Computed values

near-interface Si dangling bond backed by three O, SiO2 on Si(001), 3.1 Å inside amorphous SiO2 from interface 1, E_F set at E_V of Si, exchange with H2 molecules by DFT-r2SCAN (remark: one site in one model; not checked against measurements) => formation energy from the H-passivated site (charge +1) 2.10 eV, formation energy from the H-passivated site (charge 0) 1.96 eV, formation energy from the H-passivated site (charge -1) 3.26 eV